We ran PBEsol+DMFT at 600 K, paramagnetic on high-temperature tetragonal lanthanum cuprate (double counting: following, kelvin: 600) and found that its long-time μ_loc (DMFT) is 0.8 μ_B and its maximum root-mean-square z component of the instantaneous local moment in DMFT is 0.92 μ_B.